DFT results

r2SCAN meta-GGA gives the (1 0 -3) facet of monoclinic Ca2B2O5 in P21/c, no. 14 (top layer O (out of CaBO4), then CaBO, CaBO3 (out of CaBO4) and CaBO4) a surface energy of 0.61 J/m2. RPA+ on HSE06's orbitals gives Br migration by the interstitial mechanism in HfO2 (polar orthorhombic, charge -1) (remark: In r2SCAN a form with the displaced host atom further from the guest, or the host further rearranged, lies up to 0.3 eV below the lowest compact form; this method missed its lab check) a migration barrier (along [0 0 1]) of 1.14 eV. r2SCAN meta-GGA gives the (0 1 1) facet of orthorhombic HfZr2IrAu2Al3 in Amm2, no. 38 (top layer Zr, then Au) a work function of 3.49 eV. r2SCAN+rVV10 with HSE06 band edges predicts that a selenium antisite on the arsenic site (Se_As) in rhombohedral HgIn4As4Se in R3m, no. 160 (3a site (0, 0, 0.05), most favorable growth conditions for the defect) (remark: Its formation energy is below zero at every Fermi level, so either the crystal takes up this defect in bulk, or a competing phase that would limit it isn't listed) has a formation energy with Fermi level at valence band top (charge +1) of -0.51 eV and a formation energy with Fermi level at valence band top (charge 0) of -0.21 eV.